DFT results

| formula | space group | theory | result |
|---|---|---|---|
| WPt4 | I4/m | r²SCAN | atomic volume 15.2 Å³/atom |
| TaIr5Ga4 | P4/mmm | r²SCAN | ρλ along the worst axis 21.3 ×10⁻¹⁶ Ω m² |
| PrAuSn | P63mc | r²SCAN | formation energy per atom -0.92 eV/atom |
| C18H4F10N2O | P1 | r2SCAN+rVV10 | m* of holes at 6° from the normal to (100) 7.0 m0 |
| Fe2CoRh9 | P4/mmm | r²SCAN | formation energy per atom -0.06 eV/atom |
| CoRh5 | P4/mmm | r2SCAN+SOC | MAE/V 0.64 MJ/m³; E_MCA 0.32 meV per magnetic atom |
| Rb2BaSnTe4 | I-42m | r2SCAN+rVV10 shifted to the HSE06 gap | long-wavelength limit of the optical refractive index n∞ 2.49; electronic part of the relative permittivity (εel) 6.19; n at 589 nm 2.89; Δn (long-wavelength limit) 0.072; birefringence at a wavelength of 589 nm 0.084; direct optical absorption onset E_onset at 1 μm⁻¹ 2.38 eV |
| LaMoN3 | Ama2 | r2SCAN shifted to the HSE06 gap | long-wavelength limit of the optical refractive index n∞ 2.73; electronic part of the relative permittivity (εel) 7.44; n at 589 nm 3.03; Δn (long-wavelength limit) 0.143; birefringence at a wavelength of 589 nm 0.319; direct optical absorption onset E_onset at 1 μm⁻¹ 2.02 eV |
| La2ZnFeO6 | R-3 | r2SCAN+U | magnetization M 0.40 μ_B/atom |
| PtCuAu6 | P4/mmm | r²SCAN | Fermi-level density of states g(EF) in the presence of SOC 0.32 per eV per atom |
| Rb2SrPbCl6 | P2_1/c | r2SCAN+rVV10 | average net Bader charge per Rb atom 0.87 e; average net Bader charge per Sr atom 1.62 e; average net Bader charge per Pb atom 1.34 e; average net Bader charge per Cl atom -0.78 e |
| Rb6CdO4 | P6_3mc | r²SCAN | number of 4p electrons per rubidium atom in filled states 6.0; Rb 4p-band center vs. VBM (occupied states) -10.83 eV; number of 4d electrons per cadmium atom in filled states 10; Cd 4d-band center vs. VBM (occupied states) -6.52 eV; number of 2p electrons per oxygen atom in filled states 5.4; O 2p-band center vs. VBM (occupied states) -0.49 eV |